Calculated properties

According to r2SCAN-L, a NbRhPt3(001) slab (Cmcm, orthorhombic) (7.7 Å film) has a work function of 4.89 eV.

According to SCAN+rVV10, Ta substituting for Sc in ScPt2Ag (I4/mmm) (1 in 8) has a near-Fermi-level density of states (DOS, window half-width ≈ 0.4 eV) of 0.337 states/eV per atom.

According to LAK, a Ge2Si5(001) slab (C2/m, monoclinic) (17.6 Å film, hydrogen-capped) has an electron affinity of 3.39 eV.

According to DFT-HSE06, a BaGeOsO6(11-20) slab (P312, trigonal) (7.7 Å film) has an IP of 6.73 eV.

According to LDA (VWN), SrPb2Te3 (Immm, orthorhombic) has a me* of 0.15 m_e.

According to DFT-PBEsol, a copper-for-iridium substitution (site 1 of 3) in La2TiIr4Ge3 (C222, orthorhombic) (1 in 12) has a near-Fermi-level density of states (DOS, window half-width ≈ 0.4 eV) of 0.693 states/eV per atom.

According to PBEsol+SOC, the (100) surface of FePdNi (I4mm) (6.5 Å film) has a calculated bandgap energy of 0.00 eV.

At the r2SCAN-L level, a neutral nickel vacancy defect in TaNbCo5Ni (P4/mmm, tetragonal) (32-atom cell) shows a near-Fermi-level density of states (DOS, window half-width ≈ 0.4 eV) of 0.916 states/eV per atom.

According to TASK, Y3Pt2Cd4 (C2/m, monoclinic) has a near-Fermi-level density of states (DOS, window half-width ≈ 0.4 eV) of 0.386 states/eV per atom.

At the MACE-MPA-0 (machine-learned potential) level, a silver-for-iridium substitution (site 2 of 2) in MoIr2 (Pnma, orthorhombic) (1 in 16) shows a substitution energy E_sub of 2.03 eV.

According to DFT-PBEsol, a Cr3Co(001) slab (Cmcm, orthorhombic) (6.0 Å film) (remark: doubtful) has a magnetic moment per atom of 0.33 μB per atom.

At the DFT-PBEsol level, a neutral aluminum vacancy defect (4-fold site) in CaCu2Al2 (I4/mmm, tetragonal) (30-atom cell, from the pure elements) shows a formation energy of 1.76 eV.

At the DFT-HSE06 level, a neutral oxygen interstitial in FeAs2O (Pmc21, orthorhombic) (32-atom cell, from the pure elements) (remark: doubtful: it includes the strain energy of another functional's geometry) shows a formation energy of -1.71 eV.

At the MACE-MPA-0 (machine-learned potential) level, Au3Te6Br2Cl (P1, triclinic) (remark: doubtful: it includes the strain energy of another functional's geometry) shows an E_f of -0.28 eV/atom.

According to DFT-r2SCAN, a LaNiCuAl2(100) slab (P4/nmm, tetragonal) (8.4 Å film) has an average distance from each atom to its closest neighbor of 2.527 Å, a slab thickness d between the centres of the outermost atoms of 6.858 Å and a minimum interatomic distance of 2.372 Å.

At the optB86b-vdW level, Hf3Se2 (I4/mmm, tetragonal) (remark: doubtful: it includes the strain energy of another functional's geometry) shows an E_f of -0.96 eV/atom.

According to PET-OMat-S (machine-learned potential), a neutral yttrium vacancy defect (next to 1 Ge, 2 P and 3 Te) in Y8GeP3Te4 (R-3m, rhombohedral) (32-atom cell, from the pure elements) has a formation energy of 3.22 eV.

According to HSE12, a RbCa2Cl5(100) slab (Immm, orthorhombic) (4.2 Å film) has a calculated bandgap energy of 6.30 eV.

According to DFT (LDA), a sheet of MnGa2S4 (R3m, rhombohedral) (1 layer) has a magnetic moment per atom of 0.57 μB per atom.

At the r2SCAN+rVV10 level, Al2Ga2TeSeS2 (Cm, monoclinic) shows a median optical transition energy of 5.381 eV.

According to DFT-HSE06, a Ba6NO3F2(010) slab (C2/m, monoclinic) (5.9 Å film) has a near-Fermi-level density of states (DOS, window half-width ≈ 0.2 eV) of 0.314 states/eV per atom.

According to r2SCAN+D3(BJ), a zinc-for-aluminum substitution in In5AlAs6 (C2, monoclinic) (1 in 4) (remark: doubtful: it includes the strain energy of another functional's geometry) has a substitution energy E_sub of 1.15 eV.

At the DFT-r2SCAN level, a neutral Mn interstitial in RaMnTeO6 (P312) (27-atom cell, from the pure elements) shows a formation energy of 0.79 eV.

According to PET-OMat-S+D3(BJ) (machine-learned potential), Se substituting for P (site 3 of 4) in In5AlP4As2 (Pm) (1 in 16) has a substitution energy E_sub of -0.50 eV.